DFT results

We ran r²SCAN on the S_{Si}-O_{i} complex in Si (charge +2, Cs symmetry, local vibrational mode: the 2nd highest of 2, mainly a stretch of Si-O) and found that its kinetic energy fraction of the mode localized on a Si neighbor at 1.65 Å from the defect O is 0.45, its kinetic energy fraction of the mode localized on a Si neighbor at 1.60 Å from the defect O is 0.42 and its fractional contribution of the defect's oxygen atom to the kinetic energy of the mode is 0.11.

We ran r²SCAN on the C_{Si}-O_{i} complex in 4H-CSi (4H polytype, charge 0, C1 symmetry, local vibrational mode: the 3rd highest of 6, mostly of atoms other than the defect's O and C, in a phonon gap) and found that its kinetic energy fraction of the mode localized on a C neighbor at 1.41 Å from the defect O is 0.28, its squared amplitude of the mode's normalized mass-weighted eigenvector on one C atom 1.69 Å from the defect's C is 0.17, its squared amplitude of the mode's normalized mass-weighted eigenvector on one C atom 1.70 Å from the defect's C is 0.11, its fraction of the mode's kinetic energy on a nearby C atom is 0.06, its kinetic energy fraction of the mode localized on a Si neighbor at 1.96 Å from the defect O is 0.03 and its squared amplitude of the mode's normalized mass-weighted eigenvector on one C atom 1.64 Å from the defect's C is 0.02.